DFT results

CuI2O6 (space group P2_1), substitutional sulfur impurity at the oxygen site (SO) (site 3 of 6), substituted fraction x = 1/24 by r²SCAN -> net spin moment of the cell 4 μB, largest spin moment on one atom 0.706 μB
ordered Cd0.25Zn0.75O (space group Pm), neutral vacant zinc site (VZn) (site 1 of 6), 32-atom simulation cell by r²SCAN -> net spin moment of the cell 2 μB, largest spin moment on one atom 0.448 μB
tetragonal BiOBr (space group P4/nmm), neutral vacant bromine site (VBr), 24-atom simulation cell by DFT-LDA (remark: doubtful) -> net spin moment of the cell 0.320 μB, largest spin moment on one atom 0.015 μB
wurtzite MgTe (space group P63mc), V substituting for Mg, 1 in 18 by optB88-vdW -> net spin moment of the cell 3 μB, largest spin moment on one atom 2.796 μB
ordered Cs0.25Rb0.25K0.5Cl (space group P2/m), neutral vacant potassium site (VK) (site 2 of 2), 32-atom simulation cell by GGA-PBEsol -> net spin moment of the cell 1 μB, largest spin moment on one atom 0.142 μB
K2NaGaI4 (potassium sodium gallium iodide) (space group P2/m), substitutional selenium impurity at the iodine site (SeI) (next to 2 Ga, 3 K and 1 Na), 25% Se substitution by optB88-vdW (remark: doubtful) -> net spin moment of the cell 0.199 μB, largest spin moment on one atom 0.079 μB
ZrHf2S4Se2 (space group P3m1), substitutional bromine impurity at the selenium site (BrSe) (next to 3 Hf), substituted fraction x = 1/8 by r2SCAN+rVV10 (remark: doubtful) -> net spin moment of the cell 0.213 μB, largest spin moment on one atom 0.026 μB
AlIn6P2As5 (space group Cm), neutral indium-on-phosphorus antisite defect (InP) (next to 4 In), 42-atom simulation cell by r2SCAN+D3(BJ)-ATM (remark: doubtful: the moment doesn't fit the electron count, so bands are partly filled on this k-mesh) -> net spin moment of the cell 1.094 μB, largest spin moment on one atom 0.151 μB
fergusonite TaLuO4 (space group C2/c), substitutional manganese impurity at the lutetium site (MnLu), substituted fraction x = 1/4 by GGA-PBEsol -> net spin moment of the cell 4 μB, largest spin moment on one atom 3.297 μB
CuLi6B4O10 (space group P1), neutral vacant oxygen site (VO) (site 4 of 10), 42-atom simulation cell by PBEsol+U -> net spin moment of the cell 0.000 μB, largest spin moment on one atom 0.000 μB
SiN2 (space group Pa-3), substitutional beryllium impurity at the nitrogen site (BeN), substituted fraction x = 1/32 by N12 -> net spin moment of the cell 0.999 μB, largest spin moment on one atom 0.205 μB
Na2SrSnI6 (sodium strontium tin iodide) (space group R3), substitutional tellurium impurity at the iodine site (TeI) (site 1 of 2), substituted fraction x = 1/18 by GGA-PBEsol -> net spin moment of the cell 1 μB, largest spin moment on one atom 0.247 μB